(0001) face of wurtzite-structure ZnO after hydroxylation, carrying 5.6 OH bridges per nm², surface Zn atom (bonded to 4 O; 1.3 Å below the adsorbate-free surface's top heavy atom; Zn-O 1.96 to 2.02 Å; one of 2 alike) beside the adsorbed product of the step O-H* + O-GaMe2* → (O)2GaMe* + CH4 (earlier: GaMe3 binds at O-H and loses Me as CH4), coverage 0.92 × 10¹⁴ cm⁻²
functional: PBEsol ΔSCF on r²SCAN+rVV10 geometries
remark: its lab check passed, but had no case like this; the slab has an unscreened polarization field; the slab's own field lowers the top's lines by roughly 0.2 eV against the substrate's; the product may have lower forms
Zn 2p3/2 CLS relative to the substrate component: -0.16 eV

tetragonal ordered In0.5Al0.5P (space group P-4m2), F(P), under the most favourable growth conditions for the dopant, Δμ_F = -4.92 eV and Δμ_P = -0.76 eV relative to the elemental phases
functional: r²SCAN with HSE06 band edges
remark: not checked against measurements
formation energy at the VBM for charge state +2: 0.89 eV
formation energy at the VBM for charge state +1: 1.80 eV
formation energy at the VBM for charge state 0: 2.18 eV
formation energy at the VBM for charge state -1: 4.35 eV
formation energy at the VBM for charge state -2: 6.54 eV
formation energy for E_F in the middle of the band gap: 2.18 eV

pristine (001) facet of monoclinic-phase ZrO2, ordered monolayer of the sulfonic acid C6H6O3S (R-SO3H → RSO3* + H*, R = phenyl, H* on a surface anion), 2.48 molecules/nm², 2 per cell
functional: BEEF-vdW on rev-vdW-DF2 geometries
remark: this kind of calculation missed its lab check; such changes were mostly too negative; the surface may rebuild to a lower form; includes a rearrangement of the surface
Φ_coated − Φ_uncoated (step in E_vac at zero band bending): -0.89 eV

dissociation of adsorbed Si3H8 into adsorbed SiH3SiH2 and SiH3 on Si-terminated TaSi2(10-12) with 7.9 preadsorbed Br atoms per nm², slab area 1.53 × 10⁻¹⁴ cm² per cell
functional: r²SCAN+rVV10//rev-vdW-DF2
remark: the same calculation in rev-vdW-DF2 missed its lab check on clean surfaces' barriers; the layer has a lower arrangement that the search missed; the surface itself rearranges; the layer rearranges into a higher form than its reference, and a lower one may exist; may include a further rebuilding of the surface; only an estimate, as no saddle converged; it binds differently on the clean surface; the clean surface's value is doubtful
coverage-induced shift of the transition-state energy from its clean-surface value, both relative to the gas phase: 3.78 eV

cubic ordered Ga0.25Al0.75P (space group P-43m), Co(Al), atomically ordered alloy, growth limit most favourable to defect formation, cobalt and aluminum chemical potentials of -0.53 and -0.98 eV, respectively, measured from the elements
functional: r²SCAN with HSE06 band edges
remark: not checked against measurements
formation energy at the VBM for charge state +2: 1.62 eV
formation energy at the VBM for charge state +1: 1.58 eV
formation energy at the VBM for charge state 0: 2.01 eV
formation energy at the VBM for charge state -1: 2.73 eV
formation energy at the VBM for charge state -2: 5.24 eV
formation energy for E_F in the middle of the band gap: 1.58 eV

IM2 in H2O-driven scission of the Si–N bond of the silicon nitride model cluster SiF3–N(SiH3)2 in water, 4 further explicit waters, in pure water, associative path; at this point: adduct
functional: B3LYP-D4/C-PCM
length of the Si–N bond to the leaving group: 1.740 Å
Si-O bond length (entering group): 1.677 Å
entering group–reaction centre–leaving group bond angle: 125 °

Ta2O5 glass, reaction Ta-O + HCl → Ta-Cl + H-O of one molecule with one Ta-O bond, one site picked for a low-lying product, d(Ta–O) = 1.92 Å, ∠Ta–O–Ta = 132°, attacked Ta bound to 5 O, leaving O to 2 Ta
functional: rev-vdW-DF2 on r²SCAN+rVV10 geometries
remark: the same calculation in r2SCAN+rVV10 missed its lab check on reaction energies; a learned potential made the glass; other bonds change too; the search is unsure in glasses with a metal; the molecule splits at another bond first; the attacked bond doesn't fully break
reaction energy ΔE referenced to the isolated molecule and the bare glass, negative if favorable: -0.81 eV

chlorinated m-HfO2(-111), Cl areal density 9.2 × 10¹⁴ cm⁻², reaction Hf(NH2)3* + Cl* + NH3(g) → Hf(NH2)4* + HCl(g) at a top Hf atom (originally bonded to 4 O and 3 Cl), periodic surface cell, 1.31 nm² in area
functional: r²SCAN+rVV10
remark: not checked against measurements; includes the strain of a crowded layer; may include a rearrangement of the surface
energy change on ligand uptake: 0.60 eV

wurtzite Zn0.67Mg0.33O alloyed with Sr at 4.17% of the cation sites, stress-free, one Zn30Mg16Sr2O48 SQS, homogeneous ferroelectric reversal along the path through the layered-hexagonal nonpolar reference
functional: r²SCAN+rVV10
mean displacement of the anion sublattice relative to the cation sublattice: 1.189 Å
path-averaged effective charge of an anion: -2.01 e

Mo2C (space group Pbcn), O trapped at a vacancy of C, O next to 6 Mo, including the vacancy's formation, O taken from H2O with release of H2, removed C referred to the pure element
functional: PBEsol on rescaled r²SCAN geometries
remark: not checked against measurements
E_sol (no ZPE): 1.88 eV
solution energy including r2SCAN zero-point energy: 1.66 eV

α-cristobalite SiO2(101) slab with a surface F density of 4.9 atoms/nm², surface F atom (bonded to Si, and to Ta of the adsorbate; 0.5 Å below the adsorbate-free surface's top heavy atom) beside intact adsorbed TaCl5, coverage 0.61 × 10¹⁴ cm⁻²
functional: r²SCAN ΔSCF on r²SCAN+rVV10 geometries
remark: its lab check passed, but had no case like this
binding energy E_b of the fluorine 1s level with respect to the vacuum level of the surface without adsorbates (calibrated to one measured line): 693.79 eV

GaN (gallium nitride), In(Ga)–Vac(N) complex, lowest-energy configuration for each charge state
functional: hybrid DFT (HSE06)
remark: not checked against measurements
(+1/0) charge transition level above the VBM at -1.5% hydrostatic volume change: 3.071 eV
(+1/0) charge transition level above the VBM at +1.5% hydrostatic volume change: 3.081 eV
thermodynamic transition level ε(+1/0) relative to the valence band maximum under -2% biaxial strain in the (001) plane: 2.850 eV
defect level E(+1/0) − E_v in the most stable orientation, uniaxially stressed along [100] to -1% strain: 3.001 eV
defect level E(+1/0) − E_v in the most stable orientation, uniaxially stressed along [100] to +1% strain: 3.085 eV